First-principles data

clean Cu(100), surface Cu atom (bonded to 8 Cu, and to Cl of the adsorbate; 0.1 Å above the adsorbate-free surface's top heavy atom; one of 6 alike) beside reacted SiCl4 (split into Cl3Si (on Cu) and Cl (on Cu)), coverage 0.99 per nm² | r²SCAN on r²SCAN+rVV10 geometries (remark: other products may be lower) | ground-state Bader charge of Cu 0.13 e | Q_Bader of Cu (final state, incl. core-hole charge) 0.62 e | full span of initial-state Cu 2p3/2 XPS shifts within the set of like atoms (highest − lowest) 0.06 eV